Computed values

[DFT-LDA] Ga2Cu2SSe3 [C2, monoclinic] (remark: doubtful: the gap is so narrow that the bands may be inverted): hole mass (harmonic mean over directions) = 0.128 m_e
[DFT (PBEsol)] TiLi4CO6 [C2, monoclinic], -2% equibiaxial strain in (001): hole mass (harmonic mean over directions) = 2.194 m_e, energy relative to the unstrained cell = 3.225 meV/atom, mean in-plane stress, positive in tension = -2.652 GPa
[rev-vdW-DF2] Sn4S2SeTe [Pm]: hole mass (harmonic mean over directions) = 0.240 m_e
[optB88-vdW] GeSiO4 [C2], +2.4% uniaxial strain along [100], other dimensions held (remark: doubtful): hole mass (harmonic mean over directions) = 2.012 m_e